r²SCAN+U gives MnCdO2 (space group R-3m) a largest local moment of 4.28 μB, a magnetization of 0.00 T and an energy of the lowest non-ferromagnetic order relative to the ferromagnetic state of -37.5 meV per magnetic atom.
r²SCAN+U gives VCuF7 (space group C2/m) a largest local moment of 0.74 μB, a magnetization of 0.00 T and an energy of the lowest non-ferromagnetic order relative to the ferromagnetic state of -61.5 meV per magnetic atom.